DFT results

Q: What does DFT-LDA give for rutile GeO2 (remark: doubtful: it includes the strain energy of another functional's geometry)?
A: The structural energy difference relative to the C2/c form is -206.1 meV per atom.

Q: What does GGA-PBE give for ilmenite-type LiNbO3 (remark: doubtful: it includes the strain energy of another functional's geometry)?
A: The structural energy difference relative to the C2/c form is -16.12 meV per atom.

Q: What does PET-OMAD-S (machine-learned potential) give for low cristobalite (SiO2)?
A: The structural energy difference relative to the C2/c form is -1.45 meV per atom.

Q: What does PET-OMat-S+D3(BJ) (machine-learned potential) give for tetragonal VPO5 (P4/nmm, no. 129)?
A: The structural energy difference relative to the C2/c form is -31.22 meV per atom.

Task: estimate the DFT-LDA result for R-Nb2O5 (remark: doubtful: it includes the strain energy of another functional's geometry).
Answer: structural energy difference relative to the C2/c form 23.58 meV per atom